Simulation summary

1. tetragonal InSb2O4Br in P4/mmm, no. 123: r2SCAN+D4 energy of formation -1.56 eV/atom
2. rhombohedral BaGe2I6 in R-3m, no. 166: r2SCAN+rVV10 energy of formation -1.08 eV/atom
3. tetragonal MoWO5 in I4mm, no. 107: DFT (LDA) energy of formation -2.19 eV/atom
4. Zr2O in P-31m: DFT-r2SCAN energy of formation -2.00 eV/atom
5. rhombohedral Sb2S2Se in R-3m, no. 166: r2SCAN+rVV10+SOC energy of formation -0.27 eV/atom
6. cubic MgSc3N in Pm-3m, no. 221: DFT-HSE06 (remark: doubtful: it includes the strain energy of another functional's geometry) energy of formation -0.90 eV/atom
7. rhombohedral Ti2CAs in R3m, no. 160: SevenNet-0 (machine-learned potential) energy of formation -0.96 eV/atom
8. SrNiSeO6 in P312: RPA@r2SCAN energy of formation -1.43 eV/atom
9. orthorhombic CsRb2KH4 in Cmmm, no. 65: BEEF-vdW energy of formation -0.21 eV/atom
10. cubic MgScAg4 in F-43m, no. 216: PET-OMat-S (machine-learned potential) energy of formation -0.13 eV/atom
11. tetragonal TaTiGe in I4/mmm, no. 139: SevenNet-l3i5 (machine-learned potential) energy of formation -0.52 eV/atom
12. tetragonal LaRu2Sb2 in I4/mmm, no. 139: MS-PBEl energy of formation -0.57 eV/atom
13. monoclinic Te4AsP3Se2 in Cm, no. 8: RPA@r2SCAN energy of formation 0.10 eV/atom
14. Rb2SnHg2Te4 in C2/m: DFT-r2SCAN energy of formation -0.61 eV/atom
15. MgCu2GeSe4 in I-42m: PET-OMAD-S (machine-learned potential) energy of formation -0.47 eV/atom
16. In4GeO8 in C2/m: DFT-PBEsol energy of formation -1.55 eV/atom
17. cubic K2NaIrH6 in Fm-3m, no. 225: r2SCAN+D3(BJ) energy of formation -0.48 eV/atom
18. monoclinic K2GaBiO4 in P2/m, no. 10: r2SCAN+rVV10 energy of formation -1.60 eV/atom
19. rhombohedral ScLiO2 in R-3m, no. 166: DFT-HSE06 energy of formation -3.02 eV/atom
20. BeSiAs2 in Pna21: DFT-PBEsol energy of formation -0.20 eV/atom
21. tetragonal Hg2Zn2Se3Te in P-4m2, no. 115: DFT-r2SCAN energy of formation -0.49 eV/atom
22. Sr2Cu2Ga in Immm: rSCAN (remark: doubtful: it includes the strain energy of another functional's geometry) energy of formation -0.19 eV/atom
23. hexagonal Hf3TiC2N2 in P-6m2, no. 187: SG4 energy of formation -1.24 eV/atom
24. tetragonal MnZn2CoSe4 in P-42m, no. 111: DFT-r2SCAN (remark: doubtful: the cells may be in different spin or electronic states, so their differences needn't come from the stated change) energy of formation -0.60 eV/atom
25. hexagonal BaPdP in P-6m2, no. 187: r2SCAN-L energy of formation -1.02 eV/atom
26. cubic K2HfRuO6 in Fm-3m, no. 225: DFT-PBEsol (remark: doubtful) energy of formation -2.06 eV/atom
27. rhombohedral SnReS4 in R3m, no. 160: MACE-MPA-0 (machine-learned potential) (remark: doubtful: it includes the strain energy of another functional's geometry) energy of formation -0.14 eV/atom
28. monoclinic Au2Al2SeS3 in Pm, no. 6: rVV10 energy of formation -0.73 eV/atom
29. Al3B2As5 in Imm2: DFT (LDA) energy of formation -0.16 eV/atom
30. tetragonal Ba2AuAlO4 in P4/mmm, no. 123: MACE-MPA-0 (machine-learned potential) energy of formation -2.38 eV/atom
31. tetragonal MgSc2Ti in P4/mmm, no. 123: DFT-PBEsol energy of formation 0.01 eV/atom
32. rhombohedral MgLu2TiO6 in R-3, no. 148: DFT-PBEsol energy of formation -3.25 eV/atom